According to r2SCAN+rVV10, BrFeO₃Sr₂ [P4/nmm] has a current spin polarization along the optimal direction of 0.0 %, a maximal altermagnetic spin-splitting energy of 0.00 eV and an average altermagnetic spin splitting of 0.000 eV.
According to r2SCAN, La2Au7Sb3 [R32] (no spin) has a volume per atom of 23.3 A^3/atom.